Simulation summary

- LiMgInO$_3$ in Imm2, No. 44, sulfur-for-oxygen substitution (SO) (site 3 of 3), site fraction 1/15: B3PW91 calculated widest gap near the Fermi level 3.938 eV, calculated gap between filled and empty levels 3.938 eV
- Pt$_3$TeS$_5$, neutral platinum vacancy (VPt) (next to 5 S and 1 Te) in a sheet, calculated in a cell of 27 atoms: HSE03 calculated widest gap near the Fermi level 0.827 eV, calculated gap between filled and empty levels 0.827 eV
- cubic CaSiO3 perovskite in Pm-3m: HSE06 calculated widest gap near the Fermi level 5.817 eV, calculated gap between filled and empty levels 5.817 eV
- SrCu$_2$GeS$_4$ in P3$_2$21, No. 154, neutral sulfur vacancy (VS) (site 2 of 2), calculated in a cell of 24 atoms: HSE06 calculated widest gap near the Fermi level 2.390 eV, calculated gap between filled and empty levels 2.390 eV [expt.: undoped SrCu2GeS4 (trigonal): band gap = 2.8 eV]
- AcScO$_3$ in R$\bar{3}$c, No. 167: HISS calculated widest gap near the Fermi level 6.640 eV, calculated gap between filled and empty levels 6.640 eV
- TlAlF4 in C2/c, neutral F vacancy (1-fold site), 24-atom cell: LDA calculated widest gap near the Fermi level 3.381 eV, calculated gap between filled and empty levels 0.000 eV
- Rb$_2$PdO$_2$ in Immm, No. 71, nitrogen-for-oxygen substitution (NO), site fraction 1/14: DD-RSH-CAM calculated widest gap near the Fermi level 3.800 eV, calculated gap between filled and empty levels 3.800 eV, net spin moment of the cell 1 μB, largest spin moment on one atom 0.703 μB
- Fr2NaRhF6 in Fm-3m: HSE06 calculated widest gap near the Fermi level 4.396 eV, calculated gap between filled and empty levels 4.396 eV